First-principles data

DFT-HSE06 gives LaBiCu<sub>2</sub>S<sub>4</sub> (lanthanum bismuth copper sulfide) in Pm a calculated band gap of 1.9 eV. DFT-HSE06 predicts that Sr2LaNbO6 in P21 has a calculated band gap of 5.2 eV.